DFT results

Task: estimate the r2SCAN meta-GGA result for Y3O3S (R-3).
Answer: field gradient Vzz (S) 0.84 ×10²¹ V/m², field gradient's asymmetry (S) 0.00, quadrupole coupling size (S) 1.40 MHz and highest NQR line (S) 0.701 MHz

Task: estimate the r2SCAN meta-GGA result for Zr5Si2Bi2 (Cmce).
Answer: field gradient Vzz (Si) 2.17 ×10²¹ V/m², field gradient's asymmetry (Si) 0.24, field gradient Vzz (Bi) 17.7 ×10²¹ V/m², field gradient's asymmetry (Bi) 0.35, quadrupole coupling size (Bi) 180 MHz and highest NQR line (Bi) 29.7 MHz

Q: What does r²SCAN+rVV10 give for C10H7NS (P-1)?
A: The field gradient Vzz (N) is -7.77 ×10²¹ V/m², the field gradient's asymmetry (N) is 0.30, the quadrupole coupling size (N) is 3.84 MHz, the highest NQR line (N) is 3.17 MHz, the field gradient Vzz (S) is 17.4 ×10²¹ V/m² and the field gradient's asymmetry (S) is 0.74.

Task: estimate the r2SCAN meta-GGA result for MgTi3 (P-6m2).
Answer: field gradient Vzz (Mg) -2.00 ×10²¹ V/m², field gradient's asymmetry (Mg) 0.06, quadrupole coupling size (Mg) 9.63 MHz and highest NQR line (Mg) 2.89 MHz

Task: estimate the r2SCAN meta-GGA result for ordered SrAu2In0.5Ga1.5 (P-4m2).
Answer: field gradient Vzz (Sr) 1.69 ×10²¹ V/m², field gradient's asymmetry (Sr) 0.13, quadrupole coupling size (Sr) 12.5 MHz, highest NQR line (Sr) 2.08 MHz, field gradient Vzz (In) -6.80 ×10²¹ V/m² and field gradient's asymmetry (In) 0.00

Q: What does r²SCAN+rVV10 give for Ra2SrS3 (P-3m1)?
A: The field gradient Vzz (Ra) is -7.69 ×10²¹ V/m², the field gradient's asymmetry (Ra) is 0.00, the field gradient Vzz (Sr) is 2.18 ×10²¹ V/m², the field gradient's asymmetry (Sr) is 0.00, the quadrupole coupling size (Sr) is 16.1 MHz and the highest NQR line (Sr) is 2.68 MHz.

Q: What does r2SCAN meta-GGA give for Y3CoAl3Sn2 (P-62m)?
A: The field gradient Vzz (Y) is 1.35 ×10²¹ V/m², the field gradient's asymmetry (Y) is 0.39, the field gradient Vzz (Co) is 5.04 ×10²¹ V/m², the field gradient's asymmetry (Co) is 0.00, the quadrupole coupling size (Co) is 51.2 MHz and the highest NQR line (Co) is 11.0 MHz.

Q: What does r2SCAN meta-GGA give for La7Pd5In6Ge3 (P-6)?
A: The field gradient Vzz (Ge) is 10.2 ×10²¹ V/m², the field gradient's asymmetry (Ge) is 0.33, the quadrupole coupling size (Ge) is 48.1 MHz and the highest NQR line (Ge) is 7.95 MHz.

Q: What does r2SCAN meta-GGA give for Mg8NiCu2 (C2/m)?
A: The field gradient Vzz (Cu) is 1.31 ×10²¹ V/m², the field gradient's asymmetry (Cu) is 1, the quadrupole coupling size (Cu) is 6.95 MHz and the highest NQR line (Cu) is 4.01 MHz.

Task: estimate the r2SCAN meta-GGA result for Ba2Ru3O9 (I23).
Answer: field gradient Vzz (Ba) 23.7 ×10²¹ V/m², field gradient's asymmetry (Ba) 0.00, quadrupole coupling size (Ba) 135 MHz, highest NQR line (Ba) 67.5 MHz, field gradient Vzz (Ru) 3.80 ×10²¹ V/m² and field gradient's asymmetry (Ru) 0.48

Q: What does r²SCAN+U give for NaCaNpBr6 (P-31c)?
A: The field gradient Vzz (Na) is 0.037 ×10²¹ V/m², the field gradient's asymmetry (Na) is 0.00, the quadrupole coupling size (Na) is 0.094 MHz, the highest NQR line (Na) is 0.047 MHz, the field gradient Vzz (Ca) is 0.42 ×10²¹ V/m² and the field gradient's asymmetry (Ca) is 0.00.

Q: What does r²SCAN+rVV10 give for CdPdH2F8 (C2/m)?
A: The field gradient Vzz (Cd) is -10.2 ×10²¹ V/m², the field gradient's asymmetry (Cd) is 0.14, the field gradient Vzz (H) is 2.25 ×10²¹ V/m², the field gradient's asymmetry (H) is 0.07, the quadrupole coupling size (H) is 0.156 MHz and the highest NQR line (H) is 0.120 MHz.

Task: estimate the r2SCAN meta-GGA result for Na2ZnSi2O6 (Fdd2).
Answer: field gradient Vzz (Na) -1.13 ×10²¹ V/m², field gradient's asymmetry (Na) 0.78, quadrupole coupling size (Na) 2.83 MHz, highest NQR line (Na) 1.55 MHz, field gradient Vzz (Zn) 2.62 ×10²¹ V/m² and field gradient's asymmetry (Zn) 0.54

Task: estimate the r2SCAN meta-GGA result for ZrNiBC (P4/nmm).
Answer: field gradient Vzz (Zr) -0.89 ×10²¹ V/m², field gradient's asymmetry (Zr) 0.00, quadrupole coupling size (Zr) 3.80 MHz, highest NQR line (Zr) 1.14 MHz, field gradient Vzz (Ni) 2.86 ×10²¹ V/m² and field gradient's asymmetry (Ni) 0.00

Q: What does r²SCAN+rVV10 give for Sr3LaAs3 (P2_13)?
A: The field gradient Vzz (La) is -3.39 ×10²¹ V/m², the field gradient's asymmetry (La) is 0.00, the quadrupole coupling size (La) is 16.9 MHz, the highest NQR line (La) is 3.62 MHz, the field gradient Vzz (As) is 5.71 ×10²¹ V/m² and the field gradient's asymmetry (As) is 0.15.

Task: estimate the r2SCAN meta-GGA result for corundum-type Lu2S3.
Answer: field gradient Vzz (Lu) 1.22 ×10²¹ V/m², field gradient's asymmetry (Lu) 0.00, quadrupole coupling size (Lu) 103 MHz, highest NQR line (Lu) 22.1 MHz, field gradient Vzz (S) -2.54 ×10²¹ V/m² and field gradient's asymmetry (S) 0.21

Task: estimate the r2SCAN meta-GGA result for YSc2Ag2 (Cmcm).
Answer: field gradient Vzz (Y) 3.24 ×10²¹ V/m² and field gradient's asymmetry (Y) 0.46

Task: estimate the r²SCAN+rVV10 result for C19H16F4O (P-1).
Answer: field gradient Vzz (O) 17.9 ×10²¹ V/m², field gradient's asymmetry (O) 0.56, quadrupole coupling size (O) 11.1 MHz and highest NQR line (O) 3.14 MHz

Q: What does r2SCAN meta-GGA give for Zr6TiSb2 (P-62m)?
A: The field gradient Vzz (Ti) is 1.64 ×10²¹ V/m², the field gradient's asymmetry (Ti) is 0.00, the quadrupole coupling size (Ti) is 9.78 MHz, the highest NQR line (Ti) is 2.09 MHz, the field gradient Vzz (Sb) is 2.92 ×10²¹ V/m² and the field gradient's asymmetry (Sb) is 0.00.

Task: estimate the r²SCAN+rVV10 result for YMgInCl6 (P-31c).
Answer: field gradient Vzz (In) -0.85 ×10²¹ V/m², field gradient's asymmetry (In) 0.00, quadrupole coupling size (In) 15.9 MHz, highest NQR line (In) 2.65 MHz, field gradient Vzz (Cl) -4.58 ×10²¹ V/m² and field gradient's asymmetry (Cl) 0.19

Q: What does r²SCAN+rVV10 give for Ba2Eu2BiAsO (I4mm)?
A: The field gradient Vzz (O) is 2.15 ×10²¹ V/m², the field gradient's asymmetry (O) is 0.00, the quadrupole coupling size (O) is 1.33 MHz and the highest NQR line (O) is 0.400 MHz.

Task: estimate the r2SCAN meta-GGA result for ordered Sr0.5Ca0.5AuAs (P-3m1).
Answer: field gradient Vzz (Sr) -0.32 ×10²¹ V/m², field gradient's asymmetry (Sr) 0.00, quadrupole coupling size (Sr) 2.35 MHz, highest NQR line (Sr) 0.391 MHz, field gradient Vzz (Ca) 0.11 ×10²¹ V/m² and field gradient's asymmetry (Ca) 0.00

Q: What does r²SCAN+rVV10 give for BiTiAsO5 (P-1)?
A: The field gradient Vzz (Bi) is -49.3 ×10²¹ V/m², the field gradient's asymmetry (Bi) is 0.54, the quadrupole coupling size (Bi) is 503 MHz, the highest NQR line (Bi) is 81.9 MHz, the field gradient Vzz (Ti) is -5.38 ×10²¹ V/m² and the field gradient's asymmetry (Ti) is 0.24.

Task: estimate the r2SCAN meta-GGA result for LaNiSb2 (I4/mmm).
Answer: field gradient Vzz (La) -1.14 ×10²¹ V/m², field gradient's asymmetry (La) 0.00, quadrupole coupling size (La) 5.69 MHz, highest NQR line (La) 1.22 MHz, field gradient Vzz (Ni) 0.54 ×10²¹ V/m² and field gradient's asymmetry (Ni) 0.00

Q: What does r2SCAN meta-GGA give for CaPtZnGa2 (Imm2)?
A: The field gradient Vzz (Ca) is 2.51 ×10²¹ V/m², the field gradient's asymmetry (Ca) is 0.04, the quadrupole coupling size (Ca) is 2.47 MHz, the highest NQR line (Ca) is 0.530 MHz, the field gradient Vzz (Zn) is 2.66 ×10²¹ V/m² and the field gradient's asymmetry (Zn) is 0.39.

Task: estimate the r²SCAN+rVV10 result for C13H12N2O (P-1).
Answer: field gradient Vzz (O) -15.8 ×10²¹ V/m², field gradient's asymmetry (O) 0.14, quadrupole coupling size (O) 9.77 MHz and highest NQR line (O) 2.92 MHz

Q: What does r2SCAN meta-GGA give for CaMg4Zn2 (P4_2/mnm)?
A: The field gradient Vzz (Ca) is 0.55 ×10²¹ V/m², the field gradient's asymmetry (Ca) is 0.08, the quadrupole coupling size (Ca) is 0.540 MHz, the highest NQR line (Ca) is 0.116 MHz, the field gradient Vzz (Mg) is 0.75 ×10²¹ V/m² and the field gradient's asymmetry (Mg) is 0.05.

Q: What does r2SCAN meta-GGA give for MgMoSn4 (I4/mcm)?
A: The field gradient Vzz (Mg) is -2.81 ×10²¹ V/m², the field gradient's asymmetry (Mg) is 0.00, the quadrupole coupling size (Mg) is 13.5 MHz, the highest NQR line (Mg) is 4.06 MHz, the field gradient Vzz (Mo) is 5.17 ×10²¹ V/m² and the field gradient's asymmetry (Mo) is 0.00.

Q: What does r²SCAN+rVV10 give for Rb3SnCl6 (P2_1/c)?
A: The field gradient Vzz (Sn) is 1.36 ×10²¹ V/m² and the field gradient's asymmetry (Sn) is 0.66.

Task: estimate the r²SCAN+U result for AgMn(PO4)2 (C2/m).
Answer: field gradient Vzz (Ag) 8.66 ×10²¹ V/m², field gradient's asymmetry (Ag) 0.70, field gradient Vzz (Mn) -2.75 ×10²¹ V/m², field gradient's asymmetry (Mn) 0.50, quadrupole coupling size (Mn) 22.0 MHz and highest NQR line (Mn) 6.31 MHz

Task: estimate the r2SCAN meta-GGA result for Sr3Ga3NbSi2O14 (P321).
Answer: field gradient Vzz (Sr) 2.65 ×10²¹ V/m², field gradient's asymmetry (Sr) 0.59, quadrupole coupling size (Sr) 19.6 MHz, highest NQR line (Sr) 3.17 MHz, field gradient Vzz (Ga) -6.05 ×10²¹ V/m² and field gradient's asymmetry (Ga) 0.02

Task: estimate the r2SCAN meta-GGA result for CuPtSnS4 (Imma).
Answer: field gradient Vzz (Cu) 1.13 ×10²¹ V/m², field gradient's asymmetry (Cu) 0.41, quadrupole coupling size (Cu) 6.03 MHz, highest NQR line (Cu) 3.10 MHz, field gradient Vzz (Sn) -5.56 ×10²¹ V/m² and field gradient's asymmetry (Sn) 0.10